DFT results

δ-AuSn (P63/mmc); RPBE (remark: not checked against measurements); (ρ₀λ)_a, constant mean free path: 10.9 ×10⁻¹⁶ Ω m²; ρ₀λ product along c (constant mean free path approximation): 13.1 ×10⁻¹⁶ Ω m²; product of bulk resistivity and electron mean free path, averaged over current directions, with constant mean free path: 11.5 ×10⁻¹⁶ Ω m²
Lu3Pd2Ga9 (Immm), r2SCAN structure, axes a < b < c; PBEsol; (ρ₀λ)_a, constant mean free path: 29.9 ×10⁻¹⁶ Ω m²; b-axis ρ₀λ figure of merit in the constant-mean-free-path approximation: 33.4 ×10⁻¹⁶ Ω m²; ρ₀λ product along c (constant mean free path approximation): 41.0 ×10⁻¹⁶ Ω m²; ρλ (constant λ, from direction-averaged σ): 34.2 ×10⁻¹⁶ Ω m²
pyrite-type PtSb2 (No. 205), r2SCAN structure; r²SCAN (remark: its Fermi surface is small, so slight doping could change this greatly; it has a gap, or nearly one, in some functional, so may be no metal); ρ₀ × λ, isotropic constant electron mean free path: 628 ×10⁻¹⁶ Ω m²
SrPb (No. 63), r2SCAN structure, axes c < a < b; PBEsol; (ρ₀λ)_a, constant mean free path: 32.7 ×10⁻¹⁶ Ω m²; b-axis ρ₀λ figure of merit in the constant-mean-free-path approximation: 53.4 ×10⁻¹⁶ Ω m²; ρ₀λ product along c (constant mean free path approximation): 23.6 ×10⁻¹⁶ Ω m²; ρλ (constant λ, from direction-averaged σ): 32.7 ×10⁻¹⁶ Ω m²
Pd5InSe (No. 123), r2SCAN structure; PBEsol; (ρ₀λ)_a, constant mean free path: 18.4 ×10⁻¹⁶ Ω m²; ρ₀λ product along c (constant mean free path approximation): 17.2 ×10⁻¹⁶ Ω m²; ρλ (constant λ, from direction-averaged σ): 18.0 ×10⁻¹⁶ Ω m²
SrAl2Si2 (No. 164), r2SCAN structure; r²SCAN; (ρ₀λ)_a, constant mean free path: 113 ×10⁻¹⁶ Ω m²; ρ₀λ product along c (constant mean free path approximation): 313 ×10⁻¹⁶ Ω m²; ρλ (constant λ, from direction-averaged σ): 143 ×10⁻¹⁶ Ω m²
mitrofanovite Pt3Te4, r2SCAN structure; LAK (remark: without dispersion, so weakly bound layers or chains may lie too far apart); (ρ₀λ)_a, constant mean free path: 17.4 ×10⁻¹⁶ Ω m²; ρ₀λ product along c (constant mean free path approximation): 51.0 ×10⁻¹⁶ Ω m²; ρλ (constant λ, from direction-averaged σ): 22.3 ×10⁻¹⁶ Ω m²
full-Heusler LuPd2Sn, r2SCAN structure; LAK; ρ₀ × λ, isotropic constant electron mean free path: 13.8 ×10⁻¹⁶ Ω m²
D022 Al3Ta, r2SCAN structure; PBEsol; (ρ₀λ)_a, constant mean free path: 61.1 ×10⁻¹⁶ Ω m²; ρ₀λ product along c (constant mean free path approximation): 43.8 ×10⁻¹⁶ Ω m²; ρλ (constant λ, from direction-averaged σ): 54.0 ×10⁻¹⁶ Ω m²
Y5Ge3 (No. 193), r2SCAN structure; LAK; (ρ₀λ)_a, constant mean free path: 50.3 ×10⁻¹⁶ Ω m²; ρ₀λ product along c (constant mean free path approximation): 33.9 ×10⁻¹⁶ Ω m²; ρλ (constant λ, from direction-averaged σ): 43.3 ×10⁻¹⁶ Ω m²
CaPt5 (No. 191), r2SCAN structure; HSE06; (ρ₀λ)_a, constant mean free path: 14.1 ×10⁻¹⁶ Ω m²; ρ₀λ product along c (constant mean free path approximation): 8.26 ×10⁻¹⁶ Ω m²; ρλ (constant λ, from direction-averaged σ): 11.4 ×10⁻¹⁶ Ω m²
Zr5Sn3 (P63/mcm), r2SCAN structure; PBEsol; (ρ₀λ)_a, constant mean free path: 36.8 ×10⁻¹⁶ Ω m²; ρ₀λ product along c (constant mean free path approximation): 20.0 ×10⁻¹⁶ Ω m²; ρλ (constant λ, from direction-averaged σ): 28.7 ×10⁻¹⁶ Ω m²
Heusler LiRhGa2; r²SCAN (VASP) (remark: not checked against measurements); ρ₀ × λ, isotropic constant electron mean free path: 8.22 ×10⁻¹⁶ Ω m²
β-ZrNiH (No. 63), r2SCAN structure, axes a < c < b; HSE06; (ρ₀λ)_a, constant mean free path: 7.30 ×10⁻¹⁶ Ω m²; b-axis ρ₀λ figure of merit in the constant-mean-free-path approximation: 31.9 ×10⁻¹⁶ Ω m²; ρ₀λ product along c (constant mean free path approximation): 9.01 ×10⁻¹⁶ Ω m²; ρλ (constant λ, from direction-averaged σ): 10.7 ×10⁻¹⁶ Ω m²
Au3In2 (P-3m1), r2SCAN structure; LAK (remark: the lattice has imaginary phonons at 295 K in one or more functionals); (ρ₀λ)_a, constant mean free path: 12.3 ×10⁻¹⁶ Ω m²; ρ₀λ product along c (constant mean free path approximation): 17.4 ×10⁻¹⁶ Ω m²; ρλ (constant λ, from direction-averaged σ): 13.7 ×10⁻¹⁶ Ω m²
MgZn2-type BaMg2, r2SCAN structure; PBEsol; (ρ₀λ)_a, constant mean free path: 18.2 ×10⁻¹⁶ Ω m²; ρ₀λ product along c (constant mean free path approximation): 48.5 ×10⁻¹⁶ Ω m²; ρλ (constant λ, from direction-averaged σ): 23.0 ×10⁻¹⁶ Ω m²